Within TPSSh, H4NF (P63mc) (6 GPa) is found to have a theoretical band gap of 7.84 eV. In3PSb2 (Pmm2) was studied in CAM-B3LYP (remark: doubtful), where its theoretical band gap equals 2.15 eV. TiZr (Pmma) was studied in HSE, where its theoretical band gap equals 0.00 eV. Within HSE, Hf4AlC2Se (P-6m2) is found to have a theoretical band gap of 0.00 eV.